Computed values

1. ZnAu2Br3Cl [Ima2]: r2SCAN+rVV10 net magnetic moment 0.00 μB per atom
2. ScVN2 [P6_3/mmc]: r2SCAN net magnetic moment 0.00 μB per atom
3. CaCo2B2 [Fddd]: r2SCAN net magnetic moment 0.00 μB per atom
4. VNiSn [P6_3/mmc]: r2SCAN net magnetic moment 0.00 μB per atom
5. CsCl-type LaZn [Pm-3m]: r2SCAN net magnetic moment 0.00 μB per atom
6. YMgAu2 [Fm-3m]: r2SCAN net magnetic moment 0.00 μB per atom
7. rhodium oxyhydroxide [R3m]: r2SCAN+rVV10 net magnetic moment 0.00 μB per atom
8. CaInI3 [Cmcm]: r2SCAN+rVV10 net magnetic moment 0.00 μB per atom